* non-crystalline InGaZnO4 formed by cooling at 3 kelvin per picosecond, O atom (bonded to 1 In, 1 Ga and 1 Zn at 1.85 to 2.09 Å), non-defective cell, melt-quench realization 1: r²SCAN (remark: such values missed their lab check; a learned potential made the glass) ¹⁷O quadrupolar coupling constant C_Q 5.32 MHz, quadrupolar asymmetry parameter η_Q 0.64